Calculated properties

Compound & Space group & Case & Theory & Remark & Result \\
\hline
monolayer MoS2 with a top-layer S vacancy fraction of 1/16 & - & etch step SF4(g) → F (on 3 Mo) + SF3 (near the surface, with no covalent bond to it) (SF4 breaking its S-F bond), 1.40 nm² surface cell & r2SCAN+rVV10 & not checked against measurements; the path was followed in a higher electronic state & activation energy from the adsorbed state 0.62 eV; saddle-point energy relative to the separated-reactant asymptote 0.29 eV; backward barrier 1.06 eV; overall forward barrier (maximum energy rise between any two states in reaction order) 0.62 eV \\
anatase TiO2 (I41/amd) with a 6.25% Ta fraction on the Ti sublattice (1.8×10²¹ cm⁻³) & - & neutral dopants on a regular lattice, r2SCAN cell of the dopant-free crystal, SOC off & r²SCAN & not checked against measurements & Fermi energy measured from the bottom of the conduction band 0.458 eV \\
Si & Fd-3m & V_Si at the vacancy-type Frank partial dislocation, Burgers vector 1/3⟨111⟩, line along ⟨110⟩, fault plane (111), core structure: 5/7 ring, with every atom fourfold, one defect per 15.4 Å of line & r²SCAN & not checked against measurements & core-site defect level (+1/0) above bulk E_v 0.27 eV; bulk defect level (+1/0) above E_v 0.03 eV; bulk defect level (0/-1) above E_v 0.56 eV; bulk defect level (-1/-2) above E_v 0.70 eV \\
Si2H6 adsorbed on aminated monoclinic HfO2(001), with 3.8 bridging NH2 and 3.8 bridging OH per nm² & - & coverage 0.95 per nm², intact & r2SCAN+rVV10 & the surface is metastable, as it has a lower form & adsorption-induced vacuum level shift 0.07 eV \\
Al1 C1 V2 & P63/mmc & MAX phase, uniaxial tension along [2-1-10], all other stress components relaxed & r²SCAN & run without spin, though a magnetic state lies lower at the highest stress; past the first instability in r2SCAN & bond length d of the most stretched Al–Al pair at a tensile strain of 20% 3.461 Å; bond length d of the most stretched Al–Al pair at a tensile strain of 22.5% 3.534 Å; bond length d of the most stretched Al–Al pair at a tensile strain of 25% 3.606 Å; bond length d of the most stretched Al–Al pair at a tensile strain of 27.5% 3.678 Å \\
homogeneous gas reaction ReCl5 + SiF2 → Re(SiClF2)Cl4 (bond insertion) & - & - & ωB97X-D3(BJ) & - & Hirshfeld charge at the Re center of the product 0.37 e; Hirshfeld charge at the Si center of the product 0.39 e \\
β-Si3N4 & - & phosphorus–magnesium complex (P(Si)–Mg(Si)), charge +1, spin 1, about C1 symmetry, nucleus: P with 4 N at 1.57 to 1.69 Å, part of the defect, 3.58 Å from the atom with the most spin & PBEsol on HSE06 geometries & - & local spin population from Voronoi analysis 0.002 electrons \\
extra hydrogen atom in an interstitial position near the SiO2/SiC(1-100) boundary (4H polytype) & - & 1.8 Å from interface 2 in a-SiO2, bonded to 1 O for q = +1 and to 1 C for q = -1 & r²SCAN & one site in one model; the H stays a proton, with its electrons on the stack's own atoms; not converged with the cell's size; its depth differs with its charge; the same calculation in HSE06 missed its lab check & (0/-1) charge transition level above the VBM of 4H-SiC 0.56 eV \\
a-In-Zn-O (cation ratio In:Zn = 2:1) & - & O atom (neighbours Zn at 2.06 Å (which has 4 O), In at 2.17 Å (5 O), In at 2.18 Å (6 O), In at 2.18 Å (5 O); 3.25 Å from the defect) at an O vacancy (charge 0; the missing O was bonded to 3 In and 1 Zn; nearest metals In at 1.6 Å, Zn at 1.8 Å, In at 2.0 Å, In at 2.9 Å and In at 3.7 Å), smeared by 1 eV, energy axis anchored to the peak position measured for ZnO & r2SCAN with a full core hole & not checked against measurements; a learned potential made the glass; includes a lasting rearrangement of the glass & σ_peak (O K-edge absorption, 1st of 2 peaks) 0.77 Mb; O K-edge absorption cross section at the 2nd of 2 peaks 1.01 Mb \\
a-In-Ga-O (cation ratio In:Ga = 1:1) & - & Ga atom (bonded to 5 O; 3.86 Å from the defect) at an O vacancy holding one H (charge +1; as H on metal; the missing O was bonded to 1 In and 2 Ga; nearest metals Ga at 1.9 Å, Ga at 1.9 Å, In at 2.4 Å, In at 3.4 Å and Ga at 3.5 Å) & r²SCAN & not checked against measurements; a learned potential made the glass; without the cell's charged background, about 0.2 eV higher per unit of positive charge; with the core hole its sign may differ & initial-state ΔBE(Ga 1s) vs. the Ga mean in the defect-free film 0.51 eV; initial-state Ga 1s core-level binding energy shift relative to the same atom in the defect-free structure 0.07 eV \\
dissociation of adsorbed TiCl4 into adsorbed TiCl3 and Cl on the Ti-covered, Al-terminated Al3Ti(110) surface (17.9 Ti nm⁻²) & - & surface cell area 1.4 nm² & harmonic transition-state theory on RPBE//rev-vdW-DF2 & the surface itself rearranges; the program warned about an electronic state; it may split as it lands; may be too fast, as any rise to the separated fragments isn't counted & log10 of the rate constant of the forward reaction in s⁻¹ at 200 °C 12.4; log10 of the rate constant of the forward reaction in s⁻¹ at 300 °C 12.5; log10 of the rate constant of the forward reaction in s⁻¹ at 400 °C 12.5 \\
ZnF2(110) & - & reaction Zn* + 2 F* + 2 NMe3(g) → Zn vacancy + ZnF2(NMe3)2(g) at a top Zn atom (originally bonded to 5 F), 1.65 nm² surface cell & ωB97M-V//r2SCAN+rVV10 & not checked against measurements & overall reaction energy per removed atom 1.73 eV \\
CH3CH2CH/Ni2Al3(10-11) (Al-terminated) & - & - & rev-vdW-DF2 & - & adsorbate net charge from Bader charge analysis -1.32 e; ΔΦ (after minus before adsorption) at one adsorbate per 1.21 nm² 0.11 eV; highest-frequency harmonic mode of the adsorbate 2994 cm^-1 \\
reaction (CH3)2NNH2* → N(CH3)2* + NH2* on Ru(0001) precovered with 1.3 hfac per nm² & - & 1.59 nm² cell, hfac: hexafluoroacetylacetonate & harmonic transition-state theory on rev-vdW-DF2 & this method missed its lab check on clean surfaces' barriers; may be too fast, as any rise to the separated fragments isn't counted & log10 of the rate constant of the forward reaction in s⁻¹ at 200 °C 8.3; log10 of the rate constant of the forward reaction in s⁻¹ at 300 °C 9.2; log10 of the rate constant of the forward reaction in s⁻¹ at 400 °C 9.9 \\
AlN(0001) with a 3:4 ratio of adsorbed F to top-layer Al & - & C atom (bonded to H and 2 C; one of 3 alike) of intact adsorbed pyridine, adsorbed at an areal density of 1.00/nm² & r2SCAN ΔSCF on r2SCAN+rVV10 geometries & not checked against measurements; the slab has an unscreened polarization field; a bond of the surface opens & C 1s core-level shift relative to C bonded to H and 2 C in gas-phase pyridine, averaged over 3 such atoms -0.04 eV; initial-state part of the C 1s shift (relative to C bonded to H and 2 C in gaseous pyridine, a mean over 3 such atoms) 1.09 eV; final-state (screening) part of the C 1s shift (relative to C bonded to H and 2 C in gaseous pyridine, a mean over 3 such atoms) -1.13 eV \\
a-In-Ga-O (cation ratio In:Ga = 1:2) & - & O atom (bonded to 2 In and 2 Ga; 3.93 Å from the defect) at interstitial H (charge +1; as a hydroxyl; nearest metals Ga at 2.5 Å, Ga at 2.6 Å, Ga at 2.8 Å, Ga at 2.9 Å and In at 3.1 Å) & r²SCAN & such values missed their lab check; a learned potential made the glass; includes a lasting rearrangement of the glass & C_Q (e²qQ/h) of ¹⁷O -1.98 MHz; electric field gradient asymmetry parameter 0.39 \\
reaction RhF6* → RhF5* + F* on Si-terminated MnP-type RhSi(011) (axes b < a < c) precovered with 12.6 H per nm² & - & surface cell area 1.58 nm² & optB88-vdW//rev-vdW-DF2 & the same calculation in rev-vdW-DF2 missed its lab check on clean surfaces' barriers; any barrier to entering the layer is left out & energy of the activated complex relative to the reactant in the gas phase -5.26 eV \\
In–As oxidation by H2O2(aq) in InAs modeled as the In(OH)2(H2O)-AsH2 cluster & - & etchant 1 mol dm⁻³, 1 additional explicit solvent water, stepwise oxidation & ωB97M-V/SMD//B3LYP-D4 & this method missed its lab check; probably too high, as this functional overestimates saddles with a long O-O bond; the metal has fewer neighbors than in many solids, so may react far more easily than its film; the metal may hold too few waters; ωB97M-V's barriers on metals are below measured ones & ΔG‡(25 °C, largest rise from reactants or any earlier minimum) 120.3 kJ mol⁻¹; base-10 logarithm of the per-bond Eyring rate in s⁻¹ at 25 °C and an etchant concentration of 1 mol L⁻¹ -8.3 \\
Sc:HfO2 in the antipolar Pbca phase, 12.5 cation% Sc, with compensating V_O on 3.12% of O sites & - & polar-phase (001) in-plane lattice, ε_∥ = 0%, this phase in its lowest-energy epitaxial orientation, single quasirandom Hf28Sc4O62 supercell & HSE06 on r2SCAN+rVV10 geometries & not checked against measurements & relative energy with respect to the ferroelectric Pca2_1 film -5.4 meV per formula unit \\
monolayer MoTe2 with an adsorbed Sn_5 cluster & - & before reaction with the surface & rev-vdW-DF2 & the same calculation in r2SCAN+rVV10 missed its lab check & energy of the heaped or upright form relative to the flat-lying form -0.66 eV \\
a-In-Ga-O (cation ratio In:Ga = 2:1) & - & O atom (bonded to 4 In; to 3 In without the defect; 3.80 Å from the defect) at an O vacancy with one H 2.6 Å away (charge -1; as H on metal; the missing O was bonded to 3 In and 1 Ga; the metals nearest to the vacant site are In at 1.7 Å, Ga at 2.2 Å, In at 2.2 Å, Ga at 2.5 Å and Ga at 3.5 Å) & r²SCAN & such values missed their lab check; a learned potential made the glass; metals trap two of the electrons, and in HSE06 such forms are almost never as stable as charge +1 & C_Q (e²qQ/h) of ¹⁷O 3.22 MHz; electric field gradient asymmetry parameter 0.75 \\
reaction Al(CH3)3* → Al(CH3)2* + CH3* on the Al/Sc termination of Al3Sc(111) precovered by acac at 2.5 per nm² & - & 2.03 nm² cell, acac: acetylacetonate & RPBE//rev-vdW-DF2 & the layer rearranges into a higher form than its reference, and a lower one may exist & transition-state energy relative to the separately adsorbed products 1.45 eV; energy of the activated complex relative to the reactant in the gas phase 1.04 eV \\
Al8 Mo3 & C2/m & vacancy–nitrogen complex (V(Al)–N(i)), Al(4i) vacancy, first neighbor Al at 2.68 Å, β = 101° & RPBE + defect scattering theory & not checked against measurements; only the initial slope, as a whole at.% may add far less & direction-averaged residual resistivity per atomic percent in the dilute limit 1570 μΩ cm per at.% \\
amorphous InGaZnO4 generated with a cooling rate of 3 K/ps & - & O vacancy holding one H (charge -1; with two electrons trapped on metals) & r²SCAN & not checked against measurements; a learned potential made the glass; without the cell's charged background, about 0.2 eV higher per unit of positive charge; with the core hole its sign may differ; some sites may ionize in a larger cell; some sites include a lasting rearrangement of the glass; most sites are probably less stable than at charge +1 & initial-state ΔE_B(O 1s) (mean for the defect's O neighbors within 4 Å, referenced to the same atoms in the defect-free cell, averaged over 29 sites) -0.10 eV; initial-state ΔE_B(O 1s) (mean for the defect's O neighbors within 4 Å, referenced to the same atoms in the defect-free cell, lowest of 29 sites) -0.21 eV; defect-induced change in the average initial-state 1s binding energy of the same oxygen atoms within 4 Å of the defect (maximum across 29 sites) 0.09 eV \\
a Ga vacancy near the interface of Al2O3 on In0.5Ga0.5As(110) & - & 1.0 Å into the In0.5Ga0.5As from interface 1, the upper (110) face of In0.5Ga0.5As against Al2O3, at a site bonded to 3 As + 1 O & HSE06 & one site in one model; the defect moves or rebonds away from this site & integrated spin density in charge state +3 0.00 μ_B; minimum O-As distance across the vacancy (q = +3) 1.93 Å \\
a-In-Ga-O (cation ratio In:Ga = 1:5) & - & O atom (bonded to 3 Ga; 3.51 Å from the defect) at interstitial H (charge +1; as a hydroxyl; nearest metals Ga at 2.4 Å, Ga at 2.5 Å, Ga at 2.7 Å, Ga at 2.7 Å and In at 3.5 Å) & LAK on r2SCAN geometries & such values missed their lab check; a learned potential made the glass; includes a lasting rearrangement of the glass & C_Q (e²qQ/h) of ¹⁷O 4.64 MHz \\
N1 Nb2 & P-31m & one C atom captured by the Nb monovacancy, C with 5 Nb and 2 N neighbors, incl. vacancy formation, μ_C from diamond, μ_Nb from pure Nb & PBEsol on rescaled r2SCAN geometries & not checked against measurements; a site further from the vacancy may bind it more & solution energy E_sol excluding zero-point energy 2.77 eV \\
C1 Si1 & P63mc & substitutional In on the Si site at the C core of the vacancy Frank partial, 4H polytype, b = 1/4[0001], u = ⟨11-20⟩, stacking-fault plane (0001), lowest-energy core model found, linear defect density 1 per 12.3 Å & HSE06 on r2SCAN geometries & the same calculation in r2SCAN missed its lab check in Si & E_b to the dislocation (q = -1, E_b > 0 attractive) 1.76 eV; E_b to the dislocation (q = 0, E_b > 0 attractive) 2.92 eV \\
SiO2(101) (α-cristobalite, 4.9 single silanols/nm²) & - & band of the Si-Si stretch of Si bonded to three Cl and Si (mixed with the symmetric Si-Cl stretch of Cl bonded to Si; one mode per cell) at the reacting site after the step O-SiMe3* + Si2Cl6 → O-Si(SiCl3)Cl2* + SiMe3Cl (earlier: SiMe3(NMe2) binds at O-H and loses NMe2 as HNMe2; SiCl3 = trichlorosilyl), cell area 1.6 nm² & PBEsol & such values missed their lab check in r2SCAN+rVV10; the product may have lower forms & harmonic frequency ω 607 cm^-1 \\
the gas-phase protolysis SiF(OCH3)3 + HF → SiF2(OCH3)2 + CH3OH & - & - & transition-state theory with Eckart tunneling on r2SCAN-D4//ωB97X-D3(BJ) & the same calculation in ωB97M-V missed its lab check on rates & base-10 logarithm of the limiting high-pressure rate constant k_∞ in cm³ molecule⁻¹ s⁻¹ at 100 °C -19.4; base-10 logarithm of the limiting high-pressure rate constant k_∞ in cm³ molecule⁻¹ s⁻¹ at 200 °C -18.2; base-10 logarithm of the limiting high-pressure rate constant k_∞ in cm³ molecule⁻¹ s⁻¹ at 300 °C -17.3; base-10 logarithm of the limiting high-pressure rate constant k_∞ in cm³ molecule⁻¹ s⁻¹ at 400 °C -16.7 \\
La_Si point defect near the Si4O5N2/Si(001) interface & - & mixed N/O coordination (1 N, 3 O), 1.5 Å inside a-Si4O5N2 from interface 2 & r²SCAN & one site in one model; the same calculation in HSE06 missed its lab check & (0/-1) charge transition level above the Si VBM 0.25 eV \\
monoclinic ZrO2 & - & strontium–carbon complex (Sr(Zr)–C(O)), charge -2, at a 4-fold site of O, C1 symmetry, local vibrational mode: the only one, an asymmetric Zr-C-Zr stretch & r²SCAN & the structure may be metastable in r2SCAN & proportion of the vibrational mode's kinetic energy localised on the carbon of the defect 0.82; fractional contribution to the mode kinetic energy from a Zr neighbour 2.08 Å away from the C of the defect 0.02 \\